{"formula": "elementary step cyclo[CH2CH2CH2CH2CH2CH2CH2CH]* → cyclo[CH2CH2CH2CH2CH2CH2CHCH]* + H* on the Ru(0001) surface", "xc": "r2SCAN+rVV10//rev-vdW-DF2", "remark": "not checked against measurements", "reaction energy with each species adsorbed separately [eV]": -0.78}